Calculated properties

* Cl4RaSr in P4/mmm, #123: r2SCAN+rVV10 shifted to the HSE06 gap static refractive index n(0) 1.70, ε_inf 2.88, refractive index at 589 nm 1.72, optical birefringence (λ → ∞) 0.007, birefringence at 589 nm 0.007, Abbe number V_d 49
* CHAgO2 in Pccn, #56: r2SCAN+rVV10 shifted to the HSE06 gap static refractive index n(0) 1.80, ε_inf 3.25, refractive index at 589 nm 1.84, optical birefringence (λ → ∞) 0.128, birefringence at 589 nm 0.139, Abbe number V_d 35
* Cu4O12P3 in P-1, #2: r2SCAN shifted to the HSE06 gap static refractive index n(0) 2.23, ε_inf 4.98, refractive index at 589 nm 2.11, optical birefringence (λ → ∞) 0.607, birefringence at 589 nm 0.659, energy at which direct absorption first reaches 1 per micrometre 1.52 eV
* BaC4Fe3O12 in R3, #146: r2SCAN+U shifted to the HSE06 gap static refractive index n(0) 1.76, ε_inf 3.10, refractive index at 589 nm 1.79, optical birefringence (λ → ∞) 0.188, birefringence at 589 nm 0.201, Abbe number V_d 42
* Rb2NaCoF6 in Immm: r2SCAN+U shifted to the HSE06 gap static refractive index n(0) 1.50, ε_inf 2.26, refractive index at 589 nm 1.52, Abbe number V_d 44, energy at which direct absorption first reaches 1 per micrometre 5.02 eV, calculated excess of the optical onset over the energy gap 0.94 eV
* FNa2NbO3 in P4/nmm, #129: r2SCAN shifted to the HSE06 gap static refractive index n(0) 1.84, ε_inf 3.38, refractive index at 589 nm 1.89, optical birefringence (λ → ∞) 0.090, birefringence at 589 nm 0.113, Abbe number V_d 24
* Bi2OSe2 in Ibam, #72: r2SCAN shifted to the HSE06 gap static refractive index n(0) 3.59, ε_inf 12.9, refractive index at 589 nm 4.95, optical birefringence (λ → ∞) 0.659, birefringence at 589 nm 1.303, energy at which direct absorption first reaches 1 per micrometre 1.80 eV
* α-ZrNI in Pmmn: r2SCAN+rVV10 shifted to the HSE06 gap static refractive index n(0) 2.44, ε_inf 5.96, refractive index at 589 nm 2.61, optical birefringence (λ → ∞) 0.279, birefringence at 589 nm 0.381, energy at which direct absorption first reaches 1 per micrometre 2.41 eV
* BaCa2BiAs in P4mm: r2SCAN shifted to the HSE06 gap with spin–orbit coupling static refractive index n(0) 2.73, ε_inf 7.46, refractive index at 589 nm 3.69, optical birefringence (λ → ∞) 0.075, birefringence at 589 nm 0.426, energy at which direct absorption first reaches 1 per micrometre 1.59 eV
* AlIn2O6Sc in R3, #146: r2SCAN shifted to the HSE06 gap static refractive index n(0) 1.96, ε_inf 3.86, refractive index at 589 nm 2.00, optical birefringence (λ → ∞) 0.059, birefringence at 589 nm 0.063, Abbe number V_d 36
* C16H12BrNO5S in P-1: r2SCAN+rVV10 shifted to the HSE06 gap static refractive index n(0) 1.80, ε_inf 3.22, refractive index at 589 nm 1.85, optical birefringence (λ → ∞) 0.224, birefringence at 589 nm 0.255, Abbe number V_d 18
* Tb2O2Te (terbium oxytelluride) in I4/mmm, #139: r2SCAN shifted to the HSE06 gap static refractive index n(0) 2.51, ε_inf 6.30, refractive index at 589 nm 2.69, optical birefringence (λ → ∞) 0.242, birefringence at 589 nm 0.345, energy at which direct absorption first reaches 1 per micrometre 2.97 eV